Simulation summary

VBO4 (I-4) was studied in r2SCAN, where its B/G ratio equals 0.82, its longitudinal speed of sound equals 4.61 km/s, its speed of sound (transverse waves) equals 3.14 km/s, its average sound speed v_avg equals 3.42 km/s, its θ_Debye equals 423 K and its κ_ph,min equals 1.0 W/mK.

ScMg2Ru (Immm) was studied in r2SCAN, where its maximum ρλ over the transport axes equals 27.2 ×10⁻¹⁶ Ω m².